DFT results

Calculations on CoTi (Pm-3m) with PBEsol yield a lattice constant a of 2.941 Å, a density of 6.975 g/cm³, a mean distance to the nearest neighbour of 2.547 Å and a shortest distance from Co to another atom of 2.547 Å. Measurements on CoTi (Pm-3m) find a = 2.986 Å (CsCl type).

With PBEsol, we obtain for B1 P2 Sc1 (Amm2) (on the lattice of ScBAs2) a mean distance to the nearest neighbour of 2.095 Å and a mean distance from the P site to its first shell of neighbours of 1.954 Å.

Calculations on LiSc (P4mm) with PET-OMat-S (machine-learned potential) yield a formation energy of 0.1 eV/atom.

Calculations on BTO (BaTiO3) (Pm-3m) (on the lattice of SrTiO3) with PBEsol0 yield a calculated band gap of 4.0 eV. In experiments on unstrained BaTiO3 (Pm-3m), the band gap is 3.41 eV (thermal gap from high-temperature equilibrium conductivity (above 600 C), conductivity minimum vs PO2).

With PBEsol, we obtain for HfZrO4 (Pc) a shortest distance from Hf to its first shell of neighbours of 2.039 Å and a longest distance from Hf to its first shell of neighbours of 2.223 Å.

Calculations on lithium orthotantalate (Li3TaO4) (Pmn2_1) (+1% uniaxial strain along [001]) with PBE (remark: doubtful) yield a hole mass (harmonic mean over directions) of 3.464 m_e.

With PBEsol, we obtain for γ-titanium monohydride (P4_2/mmc) (-1.2% biaxial strain in the (001) plane) (remark: without LO-TO splitting) a highest zone-center phonon of 1483 cm-1.

With WC, we obtain for Ag1 La1 O6 V2 (P4/mmm) a density of states within about 0.2 eV of the Fermi level of 0.326 states/eV per atom, a spin polarisation near the Fermi level of 37.74 % and a largest spin moment on one atom of 0.678 μB.

Calculations on Al10 Ti1 W1 (P312) with MACE-MPA-0 (machine-learned potential) yield a bulk modulus of 129 GPa.

With PBEsol, we obtain for Bi1 Ca1 Mg2 P1 (P3m1) (+1.2% biaxial strain in the (11-20) plane) a strain normal to the (11-20) plane of -0.823 %.

With PET-OMAD-S (machine-learned potential), we obtain for ordered Sn0.25Si0.75 (R3m) (+0.5% uniaxial strain along [11-20]) an energy relative to the unstrained cell of 0.148 meV/atom and a uniaxial stress, positive in tension of 0.436 GPa.

With PBE, we obtain for Hf1 O5 W1 (Pm) a formation energy of -2.6 eV/atom.

Calculations on Ge2 S1 Se3 Sn2 (Pm) (+1.5% shear strain between [001] and [100]) with B3LYP yield a calculated band gap of 1.8 eV.

Calculations on ordered CrSe0.5Te0.5 (P-3m1) with PBE yield a largest spin moment on one atom of 3.451 μB.

Calculations on Ge1 O7 Sc2 Si1 (Cm) (+1.5% shear strain between [010] and [001]) with PBE yield an energy relative to the unstrained cell of 0.644 meV/atom and a shear stress of 1.110 GPa.

With LDA, we obtain for Na2 Nb1 O6 Ta1 (P4/mmm) (+1.2% uniaxial strain along [110]) a mean transverse strain of -0.366 %.

With PBE+U, we obtain for Ba2 F10 Fe1 Mg2 (C2/m) a volume of 14 Å³/atom.

Calculations on C1 Ge1 Sn2 (P-4m2) (+1% biaxial strain in the (001) plane) with r²SCAN yield a lattice constant a of 3.973 Å, a lattice constant c of 5.614 Å, a density of 6.036 g/cm³, a mean distance to the nearest neighbour of 2.374 Å, a shortest distance from C to its first shell of neighbours of 2.308 Å and a longest distance from C to its first shell of neighbours of 2.308 Å.

Calculations on C4 Mo3 Si2 Ti3 (P3m1) (+1.6% biaxial strain in the (0001) plane, other dimensions held) with PBEsol yield a calculated band gap of 0.0 eV.

Calculations on Na3SbS4 (I-43m) (+2% uniaxial strain along [111], other dimensions held) with PBEsol yield a calculated smallest direct gap of 1.850 eV.

With r²SCAN, we obtain for ordered Ta0.5Nb0.5Al5 (P312) (+0.75% biaxial strain in the (0001) plane) an energy relative to the unstrained cell of 0.966 meV/atom and a mean in-plane stress, positive in tension of 1.429 GPa.

With GFN1-xTB (tight binding), we obtain for SnSi4Ge5 (I-4) (-1.6% uniaxial strain along [001]) an energy relative to the unstrained cell of 1.362 meV/atom and a uniaxial stress, positive in tension of -1.116 GPa.

With r²SCAN, we obtain for Cd3MnS4 (Pmm2) a formation energy of -0.9 eV/atom.

With r²SCAN, we obtain for Bi1 La1 O6 Sc2 (P-3m1) (on the lattice of LaYSc2O6) a calculated smallest direct gap of 2.585 eV.

Calculations on ordered Sc0.625Al0.375N (P3m1) with PBEsol yield a formation energy of -1.6 eV/atom.

With PBEsol, we obtain for rocksalt vanadium nitride a density of states within about 0.2 eV of the Fermi level of 0.791 states/eV per atom and a mean Fermi velocity of 4.545 10⁵ m/s.

Calculations on BiInS2Te (Imm2) with PBEsol (remark: doubtful) yield an electron effective mass of 0.90 m_e.

With r²SCAN, we obtain for ordered Sc0.5In0.5N (P2/m) an electron effective mass of 0.41 m_e.

Calculations on Ba1 O6 Sr1 Ta2 (Imm2) (on the lattice of BaSrRu2O6) with rSCAN yield a density of states within about 0.2 eV of the Fermi level of 0.204 states/eV per atom.

Calculations on TiVO4 (I-4m2) (at 8 GPa) with LDA yield a density of states within about 0.2 eV of the Fermi level of 0.479 states/eV per atom, a spin polarisation near the Fermi level of 77.21 % and a largest spin moment on one atom of 0.718 μB.

Calculations on Hf5ZrN6 (C2/m) with PET-OMAD-S (machine-learned potential) yield a volume of 11 Å³/atom.

With PET-OMat-S (machine-learned potential), we obtain for TaTiCo6Al4 (Pmm2) (-0.5% biaxial strain in the (001) plane) a volume of 12 Å³/atom.